Calculated properties

r2SCAN+U gives Np₃O₁₂TeTl₂ [P1̄] a Tl 6s orbital occupancy per atom of 1.9, an occupied Tl 6s band center relative to the valence band maximum of -3.74 eV, a Tl 6p orbital occupancy per atom of 0.4, an occupied Tl 6p band center relative to the valence band maximum of -2.95 eV, a Np 6d orbital occupancy per atom of 1.6 and an occupied Np 6d band center relative to the valence band maximum of -4.10 eV.
r²SCAN gives O₄PdSr₂ [I4/mmm] a D(EF) of 0.38 per eV per atom.
r²SCAN gives ScPdCuIn [F-43m] an interband ε2 at 0.5 eV of 73, an interband ε2 at 0.75 eV of 23, an interband ε2 at 1 eV of 16, an interband ε2 at 1.25 eV of 33, an interband ε2 at 1.5 eV of 22 and an interband ε2 at 2 eV of 6.8.
r²SCAN gives K3PaSn2O6 [P-3m1] a Pa-site Vzz of -7.12 ×10²¹ V/m², a (Vxx − Vyy)/Vzz at the Pa site of 0.00, a Sn-site Vzz of -26.9 ×10²¹ V/m², a (Vxx − Vyy)/Vzz at the Sn site of 0.00, an O-site Vzz of 4.83 ×10²¹ V/m² and a (Vxx − Vyy)/Vzz at the O site of 0.15.
r²SCAN gives CoLa₅Si₂ [Pbam] a La 5d projected DOS at the Fermi level (states/eV per La atom) of 0.74, a La 4f projected DOS at the Fermi level (states/eV per La atom) of 0.080, a Co 3d projected DOS at the Fermi level (states/eV per Co atom) of 0.28 and a Si 3p projected DOS at the Fermi level (states/eV per Si atom) of 0.24.
r²SCAN predicts that Pt₈SnSr₃ [R3m] has a volume per atom of 19.6 Å3/atom.
r²SCAN gives AcNiSn2 [Cmcm] a CIE L* of 74, a CIE 1976 a* coordinate of 2, a yellowness (b*) of 1 and a CIELAB chroma of 2.
r²SCAN gives Tm4Ni2InGe4 [C2/m] a real part ε1 of the complex permittivity for 633 nm light of 6.0 and an ε″(633 nm) of 21.
r2SCAN+U gives Cs2RbNp2O7 [P-1] a shortest Np–O bond length of 1.90 Å, a shortest Rb–O bond length of 3.04 Å and a shortest Cs–O bond length of 3.10 Å.
r²SCAN gives Nb₆O₁₃ [C2/m] a D(EF) of 0.35 per eV per atom.
r2SCAN+rVV10 predicts that AlBi₂La [P6/mmm] has a plasma energy ħω_p of 2.94 eV, a root-mean-square Fermi velocity of 6.20 ×10⁵ m/s, a ρλ of 39.2 ×10⁻¹⁶ Ω m², a minimum plasma frequency of 1.95 eV, a maximum Drude plasma frequency of 4.29 eV and a ρλ along the most favorable axis of 20.1 ×10⁻¹⁶ Ω m².
r²SCAN gives Y2Hf2O5S2 [I4/mmm] a S 3p orbital occupancy per atom of 4.8 and an occupied S 3p band center relative to the valence band maximum of -1.64 eV.
r²SCAN gives ZrCrPt14 [P4/mmm] an average partial charge on zirconium by Bader partitioning of 1.94 e, an average partial charge on chromium by Bader partitioning of 1.22 e and an average partial charge on platinum by Bader partitioning of -0.23 e.
r2SCAN+U gives BaCoNpO₅ [C2/c] a total magnetic moment per atom of 0.50 μ_B/atom.
r²SCAN gives Ti2VZn2 [C2/m] a total magnetic moment per atom of 0.00 μ_B/atom.
r²SCAN predicts that Ag₂F₆In [P2₁/c] has a shortest In–F bond length of 2.07 Å and a shortest Ag–F bond length of 2.20 Å.